PBEsol gives Ru₈₀B₂₀ in amorphous form (melt-quenched) (remark: a learned potential made the glass) a typical spacing between each boron atom and the closest other boron atom of 3.04 Å, a typical interatomic distance from boron to the closest ruthenium of 2.11 Å and a typical spacing between each ruthenium atom and the closest other ruthenium atom of 2.53 Å.